Computed values

According to r2SCAN+rVV10 on rescaled PBEsol geometries, the Cu(210) surface [Fm-3m, No. 225] (off-cut from (110), not reconstructed) (remark: not checked against measurements) has a surface energy of 2.18 J/m2. In the lab, Cu (Fm-3m) shows a mean surface energy of 1.75 J/m² (in ultra high vacuum or helium). At the PBEsol ΔSCF on r2SCAN+rVV10 geometries level, a C atom (in C4F3; bonded to 2 F and C) of reacted hexafluorobutadiene (split into 3 × F (on Al and Ru) and C4F3 (on Al and Ru)) on bare RuAl(110) (coverage 1.00 per nm²) (remark: its lab check passed, but had no case like this; other products may be lower) shows a core-level C 1s binding energy (from the Fermi level, calibrated to one measured line) of 288.04 eV. According to optB88-vdW on rev-vdW-DF2 geometries, an ordered monolayer of the phosphonic acid C4H11O3P (R-PO(OH)2 → RPO3H* + ½ H2, R = butyl) on clean ruthenium (0001) surface (areal density 4.54 nm⁻², 2-molecule supercell) (remark: not checked against measurements) has a reaction energy per molecule (from the uncoated surface and the gas, negative if favourable) of -2.55 eV. According to DFT (r2SCAN), an O interstitial (O(i)) in α-Al2O3 [R-3c, No. 167] (charge 0, atom: O with 4 Al at 1.84 to 2.05 Å, 3.2 Å from the defect) has a Bader charge of O (ground state) of -1.67 e and a change in the Bader charge of O (from the perfect crystal) of 0.00 e. At the a collision-limit estimate on PBE0-D3(BJ) level, the gas-phase reaction SbH2Br → SbH2 + Br (remark: not checked against measurements) shows a log10 of an upper bound on the high-pressure rate constant in s⁻¹ (200 °C) of -13.5, a log10 of an upper bound on the high-pressure rate constant in s⁻¹ (300 °C) of -8.4 and a log10 of an upper bound on the high-pressure rate constant in s⁻¹ (400 °C) of -4.8. At the hybrid DFT (HSE06) level, CaPdIn4 [Cmcm] (r2SCAN structure, axes a < c < b) shows a mean Fermi velocity of 10.3 ×10⁵ m/s. At the DFT (r2SCAN) level, wurtzite-type Al0.75Sc0.25N containing Zr at 6.25% of cation sites and charge-balancing cation vacancies at 2.08% of cation sites ((0001) film, +1% epitaxial strain, one Al32Sc12Zr3N48 SQS supercell) (remark: the same calculation in HSE06 missed its lab check) shows a theoretical band gap (counting any defect levels) of 2.77 eV. According to r2SCAN+rVV10, a gain peak (mostly the symmetric Si-H stretch of SiH2 bonded to Cl and Ge) in the infrared difference spectrum (after less before, reacting groups only, field normal to the surface, 20 cm-1 line width) of the step SiH2Cl2(g) → SiH2Cl* + Cl* (at two bonded surface atoms (bare Ge and bare Ge)) on H/Si(110) (H-capped everywhere but the reacting site) (1.3 nm² supercell) (remark: not checked against measurements; this method's intensities are noisy on Si and Ge, and weak ones by twofold or more; the product may have lower forms) has an infrared intensity gained (per cell, as that of one line of the same height) of 3.3 km/mol. According to ωB97X-D3(BJ), gaseous V(NH2)2⁻ (quintet, anion of: diamidovanadium) (remark: a ground state's spin is unsure; the ion may have a lower form) has a zero-point energy of 1.274 eV, a lowest harmonic wavenumber of 92 cm-1 and a highest harmonic wavenumber of 3594 cm-1. At the DFT (r2SCAN) level, an O atom (bonded to 3 In and 1 Zn; 2.62 Å from the defect) at an O vacancy holding two H (charge +2; as one H on metal and a hydroxyl; the missing O was bonded to 3 In and 1 Ga; nearest metals Ga at 1.8 Å, In at 2.3 Å, In at 2.3 Å, In at 2.3 Å and In at 3.5 Å) in amorphous In-Ga-Zn oxide (In:Ga:Zn = 5:1:3) (remark: such values missed their lab check; a learned potential made the glass) shows a quadrupole coupling C_Q of ¹⁷O of -3.20 MHz and a field-gradient asymmetry η of 0.80. At the RPBE//r2SCAN+rVV10 level, the reaction Ga (adatom) + Al (top layer) → Ga (top layer) + Al (adatom) (an adatom's exchange into the top layer) on bare AlN(10-10) (surface cell area 1.23 nm²) (remark: not checked against measurements) shows an activation barrier of 2.44 eV and a reverse barrier of 0.68 eV. According to optB88-vdW//r2SCAN+rVV10, the reaction O-H* + ZrCl4 → O-ZrCl3* + HCl on a-HfO2 (6.7 OH/nm²) (1.19 nm² surface unit cell) (remark: r2SCAN+rVV10 missed its lab check on barriers; one patch of a glass that a learned potential made) has a transition-state energy (relative to the separated reactants) of -1.48 eV. According to DFT-LDA, wurtzite AlN co-doped with Ca (16.7% of cation sites) and Si (16.7% of cation sites) ((0001) film, +2% epitaxial strain, one Al32Ca8Si8N48 SQS supercell) (remark: the same calculation in HSE06 missed its lab check) has a theoretical band gap (counting any defect levels) of 2.40 eV. At the RPBE//rev-vdW-DF2 level, the reaction MoCpN(CO)2* → MoN(CO)2* + (Cp)* on Mo(110) (remark: only an estimate, as no saddle converged) shows an activation barrier from the adsorbed reactant of 2.57 eV. At the LAK on r2SCAN geometries level, a Ga atom (bonded to 4 O at 1.86 to 1.91 Å) in glassy Ga2O3 (defect-free, melt-quenched sample 4) (remark: such values missed their lab check; a learned potential made the glass; the sign means little, as η is near 1) shows a quadrupole coupling C_Q of ⁷¹Ga of 18.4 MHz. According to B2GP-PLYP-D3(BJ)//ωB97X-D3(BJ), gaseous ReO2 (name: rhenium dioxide) (remark: not checked against measurements; a ground state's spin is unsure) has an adiabatic ionization energy of 8.96 eV.